At the DFT-PBEsol level, a NiAs-type CrTe(10-10) slab [#194] (7.1 Å thick film) shows a magnetic moment of 1.99 μB per atom.